Calculated properties

compound	case	method	d_NN(Er–As) at q = 0 [angstrom]	displacement of Er from the lattice site in charge state 0 [angstrom]
zinc-blende gallium(III) arsenide	Er at the Ga position (Er(Ga))	HSE06	2.67	0.20